r2SCAN on HSE06 geometries predicts that a Cl-for-C substitution next to a Ga-for-Si substitution (Cl_C–Ga_Si) in 4H-silicon carbide (4H polytype, charge +1, spin 1/2, on the hexagonal site of C and the hexagonal site of Si, about Cs symmetry, nucleus: Si with 4 C at 1.87 to 1.90 Å, 3.15 Å from the atom with the most spin, mean of 2 alike) has a net spin on the atom (in its Voronoi cell) of 0.014 electrons. r2SCAN on HSE06 geometries gives a N-for-O substitution next to a Sc-for-Hf substitution (N_O–Sc_Hf) in monoclinic hafnia (No. 14) (charge -1, spin 1/2, on the O site with 4 Hf at a mean 2.20 Å, about C1 symmetry, nucleus: Hf with 6 O at 2.03 to 2.29 Å and 1 N at 2.13 Å, 2.13 Å from the atom with the most spin) (remark: this charge is never the stable one) a net spin on the atom (in its Voronoi cell) of -0.006 electrons.